First-principles data

ωB97M(2)//PBE0-D3(BJ) run on gas-phase reaction SnCl3(NHiPr) → SnCl3(NH2) + propene (remark: not checked against measurements) finished: ΔH_298K for the reaction = 75.0 kJ mol⁻¹
r²SCAN + Boltzmann transport run on L12 Al3Zr(111) with a flat, clean surface, periodic surface cell of 116 Å² (remark: this method missed its lab check on pure metals) finished: diffusivity of surface scattering, 1 - p (0 if perfectly specular) = 0.492, surface-scattering contribution to the resistivity–thickness product per surface, thick-film limit = 8.63 μΩ cm nm, diffuse scattering fraction 1 - p before relaxation (0 for specular scattering) = 0.510, surface-scattering contribution to the resistivity–thickness product per surface, thick-film limit, for fully diffuse scattering (p = 0) = 17.56 μΩ cm nm
r²SCAN with HSE06 band edges run on zinc-blende boron phosphide, Sb incorporated on the B sublattice (remark: an unsure finite-size correction; such peaks were too low in GaN) finished: luminescence band maximum for radiative capture of a hole by the defect with charge +1 = 1.01 eV
r²SCAN on r²SCAN+rVV10 geometries run on pristine tantalum (110) substrate, C atom (in C2H5S; bonded to 2 H, C and S) of reacted EtSH (split into C2H5S (on Ta) and H (on Ta)), adsorbed at an areal density of 0.81/nm² (remark: other products may be lower) finished: Q_Bader of C (ground state) = -0.15 e, atoms-in-molecules (AIM) charge on C with the core vacancy present and its charge counted = -1.09 e, screening electrons gained by the adsorbate with the core hole (Bader count, which overstates charge transfer) = 0.71
DFT (LDA) run on wurtzite AlN with 16.7% Zn and 8.33% Ta on the cation sublattice, stress-free, Al₃₆Zn₈Ta₄N₄₈ SQS supercell, one configuration finished: longitudinal wave velocity along the c axis at constant electric displacement = 8.57 km/s
DFT-r2SCAN run on Sc-doped wurtzite GaN with Sc on 25% of cation sites, confined to alternate (0001) planes, single-domain configuration, supercell of Ga₃₆Sc₁₂N₄₈, σij = 0 for all components (remark: not checked against measurements) finished: elastic modulus C11 = 302 GPa, elastic modulus C12 = 129 GPa, elastic modulus C13 = 113 GPa, elastic modulus C33 = 291 GPa, elastic modulus C44 = 74 GPa
DFT-HSE06 run on wurtzite AlN [P63mc], O on N's site next to a vacancy of N, charge +1, spin 1/2, about Cs symmetry, nucleus: Al with 3 N at 1.85 to 1.86 Å and 1 O at 1.90 Å, 3.19 Å from the atom with the most spin finished: ²⁷Al quadrupolar coupling constant = 14.2 MHz, η = 0.08, ∫(ρ↑ − ρ↓) dV over the atom's Voronoi cell = 0.006 electrons, l = 0 projected spin population in the atom's PAW sphere = 0.001 electrons, net p-electron spin within the atom's projector augmented-wave sphere = 0.003 electrons, atomic d spin population ρd (PAW sphere) = 0.001 electrons
transition-state theory on HSE06-D3(BJ)//r²SCAN+rVV10 run on amorphous InGaZnO₄ surface bearing 6.9 OH groups per nm², reaction MoO2Cl2 → MoO2Cl* + Cl* at a full inhibitor layer of butanethiol (bound by BuSH + OH* → C4H9S* + H2O; 5.2 per nm²), 1.16 nm² supercell, gas pressure 10 Pa (remark: not checked against measurements; an unconfirmed saddle; one patch of a glass that a learned potential made; the product can fall back, so it assumes a further step that takes 1 s; the slab has a lower form; with estimated vibrations) finished: log10 of the net turnover frequency in s⁻¹ at 250 °C, neglecting competing reactions = -13.0, log10 of the net turnover frequency in s⁻¹ at 400 °C, neglecting competing reactions = -13.1, log10 of the net turnover frequency in s⁻¹ at 550 °C, neglecting competing reactions = -13.0
DFT-r2SCAN run on cubic indium(III) oxide, Ni incorporated on the In sublattice, minimum-energy configuration at every charge state (remark: the supercell may bias an open shell's anisotropy; not checked against measurements) finished: sensitivity of the defect formation energy to biaxial tensile strain in the (001) plane, charge state -1, electron chemical potential at the VBM = 58 meV/%, strain derivative of the defect formation energy for uniaxial stress along [110] (tensile strain positive), charge state -1, EF at the VBM, minimum over defect orientations = 17 meV/%, max. dE_f/dε over orientations (uniaxial stress ∥ [110], tensile ε > 0, q = -1, EF = E_VBM) = 23 meV/%
r²SCAN+rVV10 run on antipolar Hf₀.₅Zr₀.₅O₂ (orthorhombic, Pbca, No. 61) with cation-site occupancies of 12.5% Al and 6.25% Ce and a compensating O-site vacancy fraction of 3.12%, stress-free, Hf₁₃Zr₁₃Al₄Ce₂O₆₂ SQS supercell, one configuration (remark: not checked against measurements) finished: energy referenced to the polar Pca21 structure = 1.1 meV per formula unit
harmonic transition-state theory on rev-vdW-DF2 run on the reaction HI* → H* + I* on Al-terminated θ-CuAl2(001) precovered with 10.9 F per nm², 1.46 nm² cell (remark: this method missed its lab check on clean surfaces' barriers; the layer has a lower arrangement that the search missed; the surface itself rearranges; counts from the reactant's rearranged layer; the top may be too high, as its layer is in a higher form than the reactant's; the search may have missed a lower arrangement of the layer; may include a further rebuilding of the surface; any barrier to entering the layer is left out; only an estimate, as no saddle converged) finished: log10 of the reactive sticking probability at 300 °C, assuming no blocking by the layer = -2.3
LAK + a wind-force scattering model run on vanadium trialuminide [I4/mmm], migration of a lattice Al atom into a neighboring V_Al site, Al(4d) → equivalent Al(4d) in the Al3Ti-type (D0_22) structure, d = 2.65 Å, jump vector (-0.5, 0.5, 0) in units of a, b, c (remark: the same calculation in r2SCAN missed its lab check; the scattering model may not suit this case; may be far off, as the crystal has few carriers; its sign is often wrong in transition metals) finished: wind effective charge–resistivity product K for current along the hop direction (negative if the atom is pushed with the electrons) = -178 micro-ohm cm
r²SCAN on r²SCAN+rVV10 geometries run on vacuum-separated HfO₂ (100) slab containing 6 cation planes and constructed from the non-centrosymmetric orthorhombic structure (space group Pca2_1), polarization along c, HCl adsorbed on both sides, 1 per side per 25 Å² surface cell (remark: not checked against measurements) finished: surface formation energy (mean of both faces, relative to the crystal and free HCl at 0 K) = 0.73 J/m^2, energy measured from the monoclinic (P21/c) bulk and a reservoir of free HCl at 0 K = 254.0 meV per cation, energy of the uncleaved crystal above the bulk monoclinic phase (space group P21/c) = 61.7 meV per cation, adsorption energy per HCl relative to the bare film (negative if favorable) = -1.529 eV
rev-vdW-DF2//r²SCAN+rVV10 run on TiN(111) terminated by a full O overlayer where the next N plane would sit, with one H per three O, MoO2Cl2 adsorbed on a full inhibitor layer of trimethoxy(propyl)silane (bound by Si(nPr)(OMe)3 + H* → SiC5H13O2* + CH4O; 1.8 per nm²), surface cell area 1.62 nm² (remark: not checked against measurements; the adsorbed precursor is ionized, so this holds only at about one per cell) finished: ΔE_ads for the molecularly adsorbed state (negative = stable) = -0.66 eV
r²SCAN ΔSCF on r²SCAN+rVV10 geometries run on amorphous Al₂O₃ bearing 7.2 OH groups per square nanometer, Xe atom (no bond to the surface) of reacted XeF2 (split into Xe (with no bond to the surface) and 2 × F (on Al)), adsorbed at an areal density of 0.90/nm² (remark: its lab check passed, but had no case like this; one small patch, and a learned potential made the glass; the surface is metastable, as it has a lower form; other products may be lower) finished: Xe 3d5/2 core-level binding energy (CLBE, from the surface's pre-adsorption vacuum level, aligned to one measured peak) = 675.72 eV
RPBE on r²SCAN+rVV10 geometries run on shorted capacitor of wurtzite Al0.67Sc0.33N (0001) on Ti-ended TiN(111) and under Ru(0001), 8 cation planes thick, ordered alloy with zigzag chains of the rarer cation, rock-salt TiN and hcp Ru strained to fit the film, abrupt single-domain model, polarized away from the top interface (remark: not checked against measurements; the bottom electrode is strained by up to 5.6%) finished: out-of-plane electric field E_film (negative if opposed to the polarization P) = 0.7 MV/cm
ωB97M-V//r²SCAN+rVV10 run on model SiOCH: methylated a-SiO₂, 2.8 Si-CH₃ nm⁻², 1.4 OH nm⁻², reaction C4H10O3P* + H2 → BuPO3H2 + H* at a full inhibitor layer of butylphosphonic acid (bound by BuPO3H2 + OH* → PC4H10O3* + H2O; 0.7 per nm²), surface cell area 1.45 nm² (remark: r2SCAN+rVV10 missed its lab check on layers' densities and losses; one patch of a glass that a learned potential made; the slab may have a lower form) finished: ETS − EIS, with the adsorbed state as initial state (IS) = 1.92 eV, TS energy relative to separated reactants = 1.81 eV, ΔEr for forming the adsorbed products from the non-interacting reactants = 1.04 eV, ΔEr for non-interacting reactants going to non-interacting products = 1.73 eV, byproduct desorption energy, E_des = 0.69 eV
rev-vdW-DF2 run on AlH(N(CH3)3) adsorbed on Pt(111) (remark: a pose with a barely broken bond is lower; some starts fell apart, so it may be short-lived) finished: d_min(Al–Pt), adsorbate Al to surface Pt = 2.46 Å, length of the Al–N bond in the adsorbed state = 2.07 Å, d_max(C-N) within the adsorbate = 1.49 Å, length of the Al–H bond in the adsorbed state = 1.61 Å
DFT-PBEsol run on Al3Sc, B step (close-packed, with a triangular microfacet) on the (111) surface, L12 structure, unreconstructed, one layer high, from the vicinal (332) surface with terraces 13.3 Å wide, second lowest-energy edge termination in PBEsol at midway chemical potentials, whose least coordinated atom is Sc with 7 neighbours, with 0.33 more Sc atoms per period than the crystal and its terraces would have, mean over the Al atoms with 11 neighbours within 3.46 Å finished: outward relaxation perpendicular to the vicinal surface relative to the bulk-terminated position = 0.11 Å, mean bond strain with respect to the bulk crystal = 0.8 %
r²SCAN on HSE06 geometries run on diamond cubic silicon, complex of a monovacancy and a substitutional Ge dopant, charge +1, spin 1/2, about Cs symmetry, nucleus: Si with 4 Si at 2.35 to 2.36 Å, 3.84 Å from the atom with the most spin (remark: sensitive to the k-mesh) finished: ∫(ρ↑ − ρ↓) dV over the atom's Voronoi cell = 0.037 electrons
r²SCAN + Landauer transport run on (301)[010] symmetric tilt grain boundary in C11b MoSi₂ (remark: this method missed its lab check on pure metals' clean boundaries; sensitive to the cell, as the crystal has few channels) finished: RA = 12.9 fΩ m², mean probability of electron backscattering at the interface = 59.5 %, Landauer G/A = 0.04612 ×10¹⁵ S/m²
rev-vdW-DF2 run on the reaction Mo(N(CH3)2)4* → Mo(CH3NCH2)(N(CH3)2)3* + H* on Mo(110) precovered with 3.4 C2H5 per nm², 1.75 nm² cell finished: transition-state C–H bond length for the bond being broken = 1.49 Å, ν_imag of the transition state (magnitude, slab frozen) = 1039 1/cm, Bader charge on the adsorbate in the transition state (net) = -1.00 e, ZPE(TS) − ZPE(reactant state) = -0.15 eV
collision-limit rate theory on ωB97M-V//ωB97X-D3(BJ) run on gas-phase protolysis CuCl + HN(CH3)2 → Cu(N(CH3)2) + HCl (remark: this method missed its lab check on rates; no saddle was found, and the real rate may be far lower; the pair may be trapped as a complex) finished: log10 of an upper limit on the rate constant (cm³ molecule⁻¹ s⁻¹) at 100 °C in the high-pressure limit = -30.9, log10 of an upper limit on the rate constant (cm³ molecule⁻¹ s⁻¹) at 200 °C in the high-pressure limit = -26.3, log10 of an upper limit on the rate constant (cm³ molecule⁻¹ s⁻¹) at 300 °C in the high-pressure limit = -23.3, log10 of an upper limit on the rate constant (cm³ molecule⁻¹ s⁻¹) at 400 °C in the high-pressure limit = -21.2
DFT (LDA) run on zinc blende AlN doped with 50% Ga on the cation sites, stress-free, Al₂₄Ga₂₄N₄₈ SQS supercell, one configuration (remark: not checked against measurements) finished: relative energy (wurtzite phase = 0) = 21.2 meV per formula unit